Calculated properties

According to PBEsol, an Al atom occupying a Fe lattice site (Al<sub>Fe</sub>) (next to 3 Co, 10 Fe and 1 Ge) in Fe<sub>6</sub>CoGe (No. 166) (1 in 24) has a density of states N(E) averaged over approximately E<sub>F</sub> ± 0.4 eV of 0.796 states/eV per atom, a spin polarization around the Fermi energy of -19.83 %, a total magnetic moment per cell of 56.54 μB and a maximum local spin moment of 2.389 μB.
At the AM05 level, Ba<sub>2</sub>Pt<sub>5</sub>Au<sub>5</sub> (No. 47) shows a density of states N(E) averaged over approximately E<sub>F</sub> ± 0.4 eV of 0.463 states/eV per atom.